{"compound": "B1 CaO", "system": "-3% uniaxial strain along [110]", "method": "DFT-LDA", "theoretical band gap Eg [eV]": 3.30, "expt.": "unstrained CaO (Fm-3m): band gap 7.03 eV"}
{"compound": "Th4N4ClF3", "space_group": "Cm", "method": "DD-RSH-CAM", "theoretical band gap Eg [eV]": 4.06}
{"compound": "RbNaTeCl6", "space_group": "P312", "method": "DD-RSH-CAM", "theoretical band gap Eg [eV]": 5.48}
{"compound": "MgWO4", "space_group": "Cmcm", "method": "sX-LDA", "theoretical band gap Eg [eV]": 5.94, "expt.": "MgWO4 (wolframite, P2/c): band gap 4.06 eV (direct, optical absorption)"}
{"compound": "MgNaCsO2", "space_group": "C2/c", "method": "rev-vdW-DF2+U", "theoretical band gap Eg [eV]": 3.18}
{"compound": "CaCs2BrClI2", "space_group": "Immm", "method": "r2SCAN+D3(BJ)", "theoretical band gap Eg [eV]": 4.89}
{"compound": "Li2KF3", "space_group": "Immm", "system": "-1.6% biaxial strain in the (010) plane", "method": "GW (G₀W₀@HSE06)", "theoretical band gap Eg [eV]": 11.97}
{"compound": "ordered Ta0.25Nb0.75VAl", "space_group": "Pmm2", "system": "-0.5% biaxial strain in the (001) plane", "method": "HSE06 hybrid DFT", "theoretical band gap Eg [eV]": 0.00}
{"compound": "AuBO2", "space_group": "Cc", "system": "on the lattice of AgBO2", "method": "DFT (PBEsol)", "theoretical band gap Eg [eV]": 0.63}
{"compound": "InB3P2Sb2", "space_group": "P-4m2", "method": "HSE06 hybrid DFT", "theoretical band gap Eg [eV]": 0.53}
{"compound": "CaRhAl4Si2", "space_group": "P4/mmm", "method": "HSE12s", "theoretical band gap Eg [eV]": 0.00}
{"compound": "ZrHfAsN", "space_group": "R3m", "method": "DFT (PBEsol)", "theoretical band gap Eg [eV]": 0.00}
{"compound": "Au3NbTa", "space_group": "Cmcm", "method": "HISS", "theoretical band gap Eg [eV]": 0.00}
{"compound": "Al5RuTi2", "space_group": "Cmmm", "method": "HSE06 hybrid DFT", "theoretical band gap Eg [eV]": 0.00}
{"compound": "SnZnO3", "space_group": "Amm2", "method": "vdW-DF-cx", "theoretical band gap Eg [eV]": 0.51, "expt.": "SnZnO3 (phase not stated): band gap 3.5 eV (1e+20 carriers per cm³)"}
{"compound": "Sn2Rh", "space_group": "I4/mcm", "system": "on the lattice of CoSn2", "method": "HSE06 hybrid DFT", "theoretical band gap Eg [eV]": 0.00, "expt.": "unstrained Sn2Rh (C16, I4/mcm): band gap 0 eV (a metal, no gap)"}